Computed values

crystal	symmetry	case	functional	remark	result
AlInMg3S6	R3m, rhombohedral	-	r²SCAN+D3(BJ)	-	volume per atom 21.7 A^3/atom
AlB4N5	I-4m2, tetragonal	under uniaxial strain of +2% in the [110] direction	DFT (PBEsol)	-	volume per atom 6.8 A^3/atom
InLa3Ag2	P4/mmm, tetragonal	-	DFT (PBEsol)	without LO-TO splitting	top zone-centre optical mode 114 cm⁻¹
Sb2CrO2Se3	I4/mmm, tetragonal	-	DFT (PBEsol)	-	min. optical phonon freq. at Γ (imag. as negative) 32.77 cm⁻¹